DFT results

monoclinic Mg1 Nb2 O4 [Cc]
functional: r²SCAN
ΔHf: -2.73 eV/atom